Simulation summary

Compound; Symmetry; Functional; K_0 [GPa]
rhombohedral Ca2PtNi3; R-3m; HISS; 107